DFT results

the transition state of the gas-phase protolysis SnCl4 + (CH3)2NNH2 → Sn(CH3N(CH3)NH)Cl3 + HCl, singlet path / ωB97X-D3(BJ) / H-Cl distance (forming bond): 1.47 Å / H-Cl Mayer bond order (forming bond): 0.66
Ti(CH$_3$O)$_3$Cl + CH$_3$OH → Ti(CH$_3$O)$_4$ + HCl protolysis transition state in the gas phase, along the singlet reaction coordinate / ωB97X-D3(BJ) / H-Cl distance (forming bond): 1.52 Å / H-Cl Mayer bond order (forming bond): 0.58
first-order saddle point for WOCl$_4$ + CH$_3$CH(CH$_3$)OH -> WO(CH$_3$CH(CH$_3$)O)Cl$_3$ + HCl in the gas phase (protolysis step), along the singlet reaction coordinate / ωB97X-D3(BJ) / H-Cl distance (forming bond): 1.50 Å / H-Cl Mayer bond order (forming bond): 0.59
reactant complex (RC) of the protolysis W(OH)2Cl3(g) + H2O(g) → W(OH)3Cl2(g) + HCl(g), multiplicity = 2 / ωB97X-D3(BJ) / H-Cl distance (bond that the reaction forms): 2.72 Å / H-Cl Mayer bond order (bond that the reaction forms): 0.02
pre-reactive complex in the gas-phase reaction of Ti(CH3)Cl3 with (CH3)2NNH2 forming Ti(CH3N(CH3)NH)(CH3)Cl2 and HCl, multiplicity = 1 / ωB97X-D3(BJ) / H-Cl distance (bond that the reaction forms): 2.75 Å / H-Cl Mayer bond order (bond that the reaction forms): 0.00
gas-phase protonolysis TS for RhCl3 + HBr → RhBrCl2 + HCl, singlet-state reaction / ωB97X-D3(BJ) / H-Cl distance (forming bond): 1.39 Å / H-Cl Mayer bond order (forming bond): 0.70
reactant complex (RC) of the protolysis WO(OH)3Cl(g) + H2O(g) → WO(OH)4(g) + HCl(g), multiplicity = 1 / ωB97X-D3(BJ) / H-Cl distance (bond that the reaction forms): 3.05 Å / H-Cl Mayer bond order (bond that the reaction forms): 0.00
pre-reaction complex of the gas-phase protolysis RhCl(CO)$_2$ + PH$_3$ → Rh(PH$_2$)(CO)$_2$ + HCl, total electron spin 0 / ωB97X-D3(BJ) / H-Cl distance (bond that the reaction forms): 3.17 Å / H-Cl Mayer bond order (bond that the reaction forms): 0.00
the transition state of the gas-phase protolysis PtCl2(CO)2 + CH3C(O)OH → Pt(CH3C(O)O)Cl(CO)2 + HCl, singlet path, step 1 of 2 / ωB97X-D3(BJ) / H-Cl distance (bond that the reaction forms): 1.84 Å / H-Cl Mayer bond order (bond that the reaction forms): 0.27
gas-phase formation of RuCl2I2 and HCl from RuCl3I and HI by protonolysis / ωB97X-D3(BJ) / H-Cl distance (new bond in the second product): 1.28 Å / H-Cl Mayer bond order (new bond in the second product): 0.99
reactant complex (RC) of the protolysis RuClF(CO)3(g) + HF(g) → RuF2(CO)3(g) + HCl(g), multiplicity = 1 / ωB97X-D3(BJ) / H-Cl distance (bond that the reaction forms): 3.06 Å / H-Cl Mayer bond order (bond that the reaction forms): 0.00
reaction YCl$_3$(g) + SiH$_2$Cl$_2$(g) → Y(SiHCl$_2$)Cl$_2$(g) + HCl(g) / ωB97X-D3(BJ) / H-Cl distance (new bond in the second product): 1.28 Å / H-Cl Mayer bond order (new bond in the second product): 0.99
SiHCl$_3$ + (CH$_3$)$_3$CNH$_2$ → SiHCl$_2$NHC(CH$_3$)$_3$ + HCl protolysis transition state in the gas phase, along the singlet reaction coordinate / ωB97X-D3(BJ) / H-Cl distance (forming bond): 1.80 Å / H-Cl Mayer bond order (forming bond): 0.37
WO$_2$(NH$_2$)Cl + NH$_3$ → WO$_2$(NH$_2$)$_2$ + HCl protolysis transition state in the gas phase, along the singlet reaction coordinate / ωB97X-D3(BJ) / H-Cl distance (forming bond): 1.45 Å / H-Cl Mayer bond order (forming bond): 0.66